Relaxed structures from a DFT study of the reaction SiH4* → SiH3* + H* on Si-terminated NiSi2(111) precovered with 5.2 CH2CHCH2 per nm²

They can include metastable forms and reference structures, such as a clean host or a free molecule. Learned potentials proposed many of the starting structures, and made any amorphous part.

A slab (C18H30Ni36Si72), relaxed in rev-vdW-DF2 with the first 54 atoms held:
156
Lattice="11.5344 0 0 -5.7672 9.9891 0 0 0 30" pbc="T T F"
Si 0 2.22 6
Si 3.845 2.22 6
Si 7.69 2.22 6
Si -1.922 5.55 6
Si 1.922 5.55 6
Si 5.767 5.55 6
Si -3.845 8.879 6
Si 0 8.879 6
Si 3.845 8.879 6
Ni 1.922 1.11 6.785
Ni 5.767 1.11 6.785
Ni 9.612 1.11 6.785
Ni 0 4.44 6.785
Ni 3.845 4.44 6.785
Ni 7.69 4.44 6.785
Ni -1.922 7.769 6.785
Ni 1.922 7.769 6.785
Ni 5.767 7.769 6.785
Si 0 0 7.57
Si 3.845 0 7.57
Si 7.69 0 7.57
Si -1.922 3.33 7.57
Si 1.922 3.33 7.57
Si 5.767 3.33 7.57
Si -3.845 6.659 7.57
Si 0 6.659 7.57
Si 3.845 6.659 7.57
Si 1.922 1.11 9.139
Si 5.767 1.11 9.139
Si 9.612 1.11 9.139
Si 0 4.44 9.139
Si 3.845 4.44 9.139
Si 7.69 4.44 9.139
Si -1.922 7.769 9.139
Si 1.922 7.769 9.139
Si 5.767 7.769 9.139
Ni 0 0 9.924
Ni 3.845 0 9.924
Ni 7.69 0 9.924
Ni -1.922 3.33 9.924
Ni 1.922 3.33 9.924
Ni 5.767 3.33 9.924
Ni -3.845 6.659 9.924
Ni 0 6.659 9.924
Ni 3.845 6.659 9.924
Si 0 2.22 10.709
Si 3.845 2.22 10.709
Si 7.69 2.22 10.709
Si -1.922 5.55 10.709
Si 1.922 5.55 10.709
Si 5.767 5.55 10.709
Si -3.845 8.879 10.709
Si 0 8.879 10.709
Si 3.845 8.879 10.709
Si -1.903 3.31 12.285
Si 1.951 3.323 12.295
Si 5.789 3.33 12.292
Si 0.025 6.627 12.279
Si -3.823 6.657 12.275
Si 3.879 6.66 12.296
Si -5.729 9.988 12.3
Si -1.902 9.978 12.293
Si 1.957 9.966 12.297
Ni 0.029 2.22 13.034
Ni 7.705 2.2 13.031
Ni -1.917 5.527 13.011
Ni 5.806 5.546 13.032
Ni 0.019 8.836 13.032
Ni 3.865 2.217 13.05
Ni 1.963 5.537 13.051
Ni -3.808 8.872 13.051
Ni 3.893 8.889 13.067
Si 1.926 1.107 13.829
Si 5.777 1.078 13.758
Si 0.005 4.436 13.803
Si 3.894 4.436 13.85
Si -1.909 7.717 13.837
Si 1.967 7.769 13.811
Si 5.805 7.755 13.838
Si 9.654 1.127 13.86
Si 7.722 4.425 13.865
Si 7.661 2.182 15.414
Si -1.866 5.47 15.45
Si 3.86 2.208 15.537
Si 5.842 5.536 15.47
Si 2.083 5.591 15.488
Si 0.032 8.828 15.453
Si -3.79 8.879 15.486
Si 3.941 8.941 15.536
Si 0.021 2.293 15.567
Ni 5.748 1.043 15.997
Ni 0.167 4.533 16.02
Ni 1.934 1.112 16.071
Ni 9.632 1.208 16.131
Ni 3.963 4.418 16.115
Ni -1.884 7.712 16.087
Ni 2.013 7.813 16.07
Ni 5.837 7.752 16.095
Ni 7.727 4.364 16.152
Si 7.707 0.02 16.862
Si 1.986 3.359 16.936
Si -3.8 6.587 16.896
Si 0.09 6.699 16.874
Si -1.924 9.941 16.922
Si 0.025 0.045 16.974
Si 5.821 3.239 16.969
Si 3.913 6.667 16.961
Si 8.883 2.907 17.648
H -0.919 4.605 18.379
C 7.613 0.488 18.701
H -3.04 8.818 18.688
C 6.227 2.679 18.775
C 1.711 3.395 18.843
H 4.704 8.967 18.805
C -2.34 9.668 18.805
C 7.615 2.019 18.859
C -1.626 3.957 18.92
C 3.632 6.639 18.872
C 5.615 9.588 18.851
H 0.968 2.59 18.994
H 2.853 5.861 18.967
H 1.216 4.342 19.112
H -5.097 8.898 19.09
H 6.73 0.033 19.171
H 8.503 0.057 19.19
H 2.836 0.531 19.17
H 5.446 2.002 19.153
H -1.953 6.68 19.152
H 3.173 7.586 19.203
H 5.402 5.418 19.331
H 3.563 2.342 19.395
H 6.205 3.587 19.401
H -1.043 3.216 19.491
H -0.628 8.456 19.478
C 2.892 3.143 19.71
C 4.826 6.279 19.685
H 10.331 1.264 19.821
C -2.49 4.748 19.831
C -2.58 6.087 19.82
C -1.275 9.294 19.769
C -0.318 0.625 19.908
H 8.015 2.233 19.868
H 8.433 4.189 20.549
H -3.231 6.632 20.505
C 3.177 3.8 20.838
C 5.228 6.915 20.79
C 0.486 0.783 20.967
C -1.077 9.885 20.955
H 1.369 0.155 21.113
H 2.55 4.618 21.203
H 4.691 7.782 21.185
H 4.067 0.728 21.291
H 6.109 6.588 21.346
H 4.06 3.555 21.431
H -0.285 9.553 21.628
H 0.294 1.548 21.721
